Within r2SCAN+rVV10, hexagonal BaHfAs2 (space group P63/mmc) is found to have a magnetic moment of 0.0 μB per atom. Within r2SCAN, trigonal LiCuIn2O4 (space group P-3m1) is found to have a magnetic moment of 0.0 μB per atom. monoclinic RbMoO3F (space group P2) was studied in r2SCAN, where its magnetic moment equals 0.0 μB per atom. Within r2SCAN+rVV10, TaOF3 (space group Cmcm) is found to have a magnetic moment of 0.0 μB per atom. orthorhombic Ta2W5Ru (space group Fmmm) was studied in PBE, where its magnetic moment equals 0.0 μB per atom. tetragonal LaNi2 (space group I41/amd) was studied in PBE, where its magnetic moment equals 0.0 μB per atom. Within rev-vdW-DF2, tetragonal NaMgSb (space group P4/nmm) is found to have a magnetic moment of 0.0 μB per atom. Within r2SCAN, monoclinic GePoO4 (space group P2/c) is found to have a magnetic moment of 0.0 μB per atom. tetragonal HoPd2Ge2 (space group P4/nmm) was studied in r2SCAN (remark: 4f moments left out), where its magnetic moment equals 0.0 μB per atom. Within rev-vdW-DF2, tetragonal RuBi4I2 (space group I4/m) is found to have a magnetic moment of 0.0 μB per atom. trigonal SrCd2Br3Cl3 (space group P31m) was studied in r2SCAN+D3, where its magnetic moment equals 0.0 μB per atom. tetragonal BaGa2Ge2 (space group I4/mmm) was studied in r2SCAN+rVV10, where its magnetic moment equals 0.0 μB per atom. rhombohedral SrY3Pt2As4 (space group R3m) was studied in r2SCAN, where its magnetic moment equals 0.0 μB per atom. Within r2SCAN+rVV10, orthorhombic Ba6Bi5Sb4 (space group Immm) is found to have a magnetic moment of 0.0 μB per atom. rhombohedral Na2Sr(CO3)2 (space group R3) was studied in r2SCAN, where its magnetic moment equals 0.0 μB per atom. Within BEEF-vdW, monoclinic NaSrMoN3 (space group Cc) is found to have a magnetic moment of 0.0 μB per atom. Within r2SCAN+rVV10, Ag2IrI6 (space group R-3) (remark: the magnetic order is undecided) is found to have a magnetic moment of 0.0 μB per atom. tetragonal Ba2Sr2Tl (space group I4/mmm) was studied in PBEsol, where its magnetic moment equals 0.0 μB per atom. monoclinic Hf5Ni5Al3Sb2 (space group C2) was studied in r2SCAN, where its magnetic moment equals 0.0 μB per atom. Within r2SCAN, orthorhombic BeHCl (space group P212121) is found to have a magnetic moment of 0.0 μB per atom. tetragonal LaPt2Cd2 (space group I4/mmm) was studied in r2SCAN, where its magnetic moment equals 0.0 μB per atom. Within r2SCAN+rVV10, rhombohedral Ca5Au2Te2 (space group R-3m) is found to have a magnetic moment of 0.1 μB per atom. orthorhombic Mo3Re (space group Pmm2) was studied in r2SCAN, where its magnetic moment equals 0.0 μB per atom. Ca7Mg5Te4O24 (space group P2) was studied in r2SCAN, where its magnetic moment equals 0.0 μB per atom. Within PBE, NbCrSi (space group P-62m) is found to have a magnetic moment of 0.0 μB per atom. Within r2SCAN+rVV10, cubic TiTcRuSb (space group F-43m) is found to have a magnetic moment of 0.0 μB per atom. Within vdW-DF3-opt2, trigonal AgHg2NbF6 (space group P-31m) is found to have a magnetic moment of 0.0 μB per atom. antifluorite Rb2Se (space group Fm-3m) was studied in r2SCAN, where its magnetic moment equals 0.0 μB per atom. Within r2SCAN, tetragonal Na2Pd3AgIn2 (space group P-4m2) is found to have a magnetic moment of 0.0 μB per atom. Within r2SCAN+rVV10, cubic Y3CdC (space group Pm-3m) is found to have a magnetic moment of 0.2 μB per atom. Within r2SCAN+rVV10, tetragonal K4Sr2As2O (space group I4/mmm) is found to have a magnetic moment of 0.0 μB per atom. Within r2SCAN+rVV10, BeSO4 (space group P-43n) is found to have a magnetic moment of 0.0 μB per atom.